Relaxed structures from a DFT study of CH2CO adsorbed on Ir(100)

They can include metastable forms and reference structures, such as a clean host or a free molecule. Learned potentials proposed many of the starting structures, and made any amorphous part.

A slab (C2H2Ir80O), relaxed in rev-vdW-DF2 with the first 48 atoms held:
85
Lattice="10.9144 0 0 0 10.9144 0 0 0 25" pbc="T T F"
Ir 0 0 6
Ir 2.729 0 6
Ir 5.457 0 6
Ir 8.186 0 6
Ir 0 2.729 6
Ir 2.729 2.729 6
Ir 5.457 2.729 6
Ir 8.186 2.729 6
Ir 0 5.457 6
Ir 2.729 5.457 6
Ir 5.457 5.457 6
Ir 8.186 5.457 6
Ir 0 8.186 6
Ir 2.729 8.186 6
Ir 5.457 8.186 6
Ir 8.186 8.186 6
Ir 1.364 1.364 7.929
Ir 4.093 1.364 7.929
Ir 6.822 1.364 7.929
Ir 9.55 1.364 7.929
Ir 1.364 4.093 7.929
Ir 4.093 4.093 7.929
Ir 6.822 4.093 7.929
Ir 9.55 4.093 7.929
Ir 1.364 6.822 7.929
Ir 4.093 6.822 7.929
Ir 6.822 6.822 7.929
Ir 9.55 6.822 7.929
Ir 1.364 9.55 7.929
Ir 4.093 9.55 7.929
Ir 6.822 9.55 7.929
Ir 9.55 9.55 7.929
Ir 0 0 9.859
Ir 2.729 0 9.859
Ir 5.457 0 9.859
Ir 8.186 0 9.859
Ir 0 2.729 9.859
Ir 2.729 2.729 9.859
Ir 5.457 2.729 9.859
Ir 8.186 2.729 9.859
Ir 0 5.457 9.859
Ir 2.729 5.457 9.859
Ir 5.457 5.457 9.859
Ir 8.186 5.457 9.859
Ir 0 8.186 9.859
Ir 2.729 8.186 9.859
Ir 5.457 8.186 9.859
Ir 8.186 8.186 9.859
Ir 1.365 1.364 11.816
Ir 4.087 1.369 11.833
Ir 6.82 1.371 11.818
Ir 9.556 1.365 11.819
Ir 1.364 4.091 11.809
Ir 4.098 4.096 11.83
Ir 6.821 4.088 11.824
Ir 9.55 4.087 11.816
Ir 1.375 6.811 11.827
Ir 4.092 6.827 11.821
Ir 6.808 6.805 11.834
Ir 9.55 6.824 11.809
Ir 1.362 9.55 11.807
Ir 6.827 9.548 11.807
Ir 4.092 9.557 11.813
Ir 9.552 9.55 11.814
Ir 0.015 2.727 13.639
Ir 8.206 2.723 13.639
Ir 8.204 5.458 13.638
Ir 10.897 5.461 13.634
Ir 2.724 8.204 13.635
Ir 5.457 8.199 13.635
Ir 8.188 8.189 13.637
Ir 10.913 8.191 13.636
Ir 0.003 10.911 13.637
Ir 2.722 10.912 13.641
Ir 5.464 10.895 13.628
Ir 8.191 10.909 13.636
Ir 2.712 2.748 13.729
Ir 2.654 5.492 13.689
Ir 5.519 5.486 13.694
Ir 5.535 2.685 13.751
C 3.997 3.499 15.106
O 4.041 4.876 15.188
C 4.961 2.757 15.854
H 4.7 1.754 16.192
H 5.662 3.314 16.483

A slab (C2H2Ir80O), relaxed in rev-vdW-DF2 with the first 48 atoms held:
85
Lattice="10.9144 0 0 0 10.9144 0 0 0 25" pbc="T T F"
Ir 0 0 6
Ir 2.729 0 6
Ir 5.457 0 6
Ir 8.186 0 6
Ir 0 2.729 6
Ir 2.729 2.729 6
Ir 5.457 2.729 6
Ir 8.186 2.729 6
Ir 0 5.457 6
Ir 2.729 5.457 6
Ir 5.457 5.457 6
Ir 8.186 5.457 6
Ir 0 8.186 6
Ir 2.729 8.186 6
Ir 5.457 8.186 6
Ir 8.186 8.186 6
Ir 1.364 1.364 7.929
Ir 4.093 1.364 7.929
Ir 6.822 1.364 7.929
Ir 9.55 1.364 7.929
Ir 1.364 4.093 7.929
Ir 4.093 4.093 7.929
Ir 6.822 4.093 7.929
Ir 9.55 4.093 7.929
Ir 1.364 6.822 7.929
Ir 4.093 6.822 7.929
Ir 6.822 6.822 7.929
Ir 9.55 6.822 7.929
Ir 1.364 9.55 7.929
Ir 4.093 9.55 7.929
Ir 6.822 9.55 7.929
Ir 9.55 9.55 7.929
Ir 0 0 9.859
Ir 2.729 0 9.859
Ir 5.457 0 9.859
Ir 8.186 0 9.859
Ir 0 2.729 9.859
Ir 2.729 2.729 9.859
Ir 5.457 2.729 9.859
Ir 8.186 2.729 9.859
Ir 0 5.457 9.859
Ir 2.729 5.457 9.859
Ir 5.457 5.457 9.859
Ir 8.186 5.457 9.859
Ir 0 8.186 9.859
Ir 2.729 8.186 9.859
Ir 5.457 8.186 9.859
Ir 8.186 8.186 9.859
Ir 1.365 1.366 11.815
Ir 4.09 1.363 11.814
Ir 6.822 1.365 11.815
Ir 9.553 1.365 11.815
Ir 1.365 4.091 11.815
Ir 4.09 4.094 11.814
Ir 6.823 4.093 11.815
Ir 9.553 4.092 11.815
Ir 1.365 6.823 11.821
Ir 4.096 6.826 11.832
Ir 6.823 6.82 11.833
Ir 9.555 6.818 11.823
Ir 1.365 9.549 11.821
Ir 4.096 9.546 11.832
Ir 6.822 9.552 11.833
Ir 9.555 9.553 11.824
Ir 0.002 0.004 13.639
Ir 2.726 0.002 13.639
Ir 5.452 0.018 13.633
Ir 8.189 0.019 13.638
Ir 0 2.729 13.639
Ir 2.73 2.729 13.638
Ir 5.457 2.729 13.636
Ir 8.188 2.729 13.636
Ir 5.453 5.44 13.633
Ir 8.189 5.438 13.639
Ir 0.002 5.454 13.639
Ir 2.726 5.456 13.639
Ir 0.005 8.186 13.645
Ir 2.718 8.186 13.646
Ir 5.461 8.186 13.704
Ir 8.174 8.186 13.698
C 6.136 8.187 15.714
C 7.639 8.191 15.681
H 5.785 7.28 16.232
H 5.775 9.086 16.237
O 8.423 8.198 16.59
